First-principles data

1. Rb2Na3ReO6 in C2/m, O vacancy, site 4i at 0.3 0 0.67: r2SCAN with HSE06 band edges (remark: further charges may be stable) E_ZPL (hole capture, initial charge +1) 2.19 eV, relaxation energy for hole capture in charge state +1 0.77 eV, mean phonon energy of the q → q + 1 hole-capture transition with q = +1 81 meV, lower bound on the Huang–Rhys factor S for hole capture in charge state +1 9.5, classical barrier ΔEb for non-radiative hole capture in the +1 charge state 0.66 eV, emission maximum assuming radiative hole capture by a center of charge +1 1.42 eV
2. orthorhombic titanium aluminum nitride (Ti3AlN) in Cmcm, (0 1 0) surface, terminated by half a layer of Al, with 2 Ti beneath: r2SCAN meta-GGA workfunction 4.01 eV
3. Ba0.375Sr0.625Cu2O2 in I4_1/amd, disordered solid solution: r2SCAN meta-GGA heat of mixing 2.2 meV/atom, enthalpic interaction parameter 0.048 eV per shared site, mass density 5.77 g/cm^3, relative excess volume V^E/V_Vegard 0.0 %
4. Li2CaGeO4 in I-42m, F on O's site: r2SCAN with HSE06 band edges (-1/+1) level relative to the valence band maximum 4.49 eV, (-1/+1) level's depth below the conduction band minimum 1.69 eV
5. rhombohedral O25P6Si5 in R-3, boron replacing silicon, Wyckoff 6c, x = 0, y = 0, z = 0.43: r2SCAN with HSE06 band edges (remark: further charges may be stable) no-phonon line energy for electron trapping by the defect in charge state 0 5.81 eV, Franck-Condon shift dFC for capture of an electron by a center of charge 0 2.50 eV, mean phonon energy ħω for electron capture at q = 0 75 meV, lower-bound estimate of the Huang–Rhys parameter S for electron trapping in charge state 0 33.3, classical nonradiative multiphonon (NMP) barrier for electron capture in charge state 0 1.09 eV, emission peak energy for radiative electron capture in charge state 0 3.31 eV
6. hexagonal Se4Te2W3 in P-6m2, tellurium on the tungsten site, Wyck. 1a, frac. coords. 0 0 0, most defect-favoring growth limit: r2SCAN+rVV10 with HSE06 band edges (remark: further charges may be stable) formation energy at the VBM for charge state +2 3.33 eV, formation energy at the VBM for charge state +1 3.53 eV, formation energy at the VBM for charge state 0 3.99 eV, formation energy at the VBM for charge state -1 4.83 eV
7. AgMgGaF6 in P-31c, Pr on Ag's site: r2SCAN with HSE06 band edges (remark: further charges may be stable) number of unpaired non-4f electrons (q = +2) 0.00, number of unpaired non-4f electrons (q = +1) 1
8. tetragonal Ti-Cu compound Ti2Cu3 in I4/mmm, (1 0 1) surface, Ti-terminated, with Ti beneath: r2SCAN meta-GGA workfunction 3.69 eV
9. trigonal BiO6SbSn in P312, holmium replacing bismuth, growth conditions most conducive to defect formation: r2SCAN with HSE06 band edges midgap formation energy 0.14 eV
10. monoclinic MgO10P2Ti2 in P2_1/c, fluorine replacing oxygen, 4e site (0.23, 0.16, 1.0): HSE06 hybrid DFT (remark: further charges may be stable) (0/+1) level relative to the valence band maximum 3.57 eV, (0/+1) level's depth below the conduction band minimum 1.50 eV
11. cubic AgF6P in Fm-3m, (1 1 0) surface, terminated by 2 F, with AgPF2 beneath, from the bulk band edges: r2SCAN meta-GGA EA 3.83 eV
12. lacunar spinel AlMo4S8 in F-43m, (1 1 1) surface, Mo-terminated, with 3 S beneath, from the bulk band edges: r2SCAN meta-GGA IP 3.59 eV
13. hexagonal La2O3 in P-3m1, Al on La's site next to a vacancy of O: HSE06 hybrid DFT binding energy of the complex for Al_La^{×} + v_O^{••} → (Al_La-v_O)^{••} (energy released on pairing) 0.46 eV, binding energy of the complex for Al_La^{×} + v_O^{•} → (Al_La-v_O)^{•} (energy released on pairing) 0.32 eV, binding energy of the complex for Al_La^{×} + v_O^{×} → (Al_La-v_O)^{×} (energy released on pairing) 0.07 eV, binding energy of the complex for Al_La′ + v_O^{×} → (Al_La-v_O)′ (energy released on pairing) 0.13 eV
14. rhombohedral calcium scandium titanium oxide (CaSc2TiO6) in R3, niobium replacing titanium: HSE06 hybrid DFT (0/+1) level relative to the valence band maximum 4.22 eV, (0/+1) level's depth below the conduction band minimum 0.98 eV
15. Zr2N2Se in P63/mmc, (10-12) surface, ending in Zr over N, from the bulk band edges: HSE06 hybrid DFT IP 4.26 eV
16. Zr4Ni2N in Fd-3m, neutral Ni vacancy, Ni-rich: r2SCAN meta-GGA formation enthalpy 1.90 eV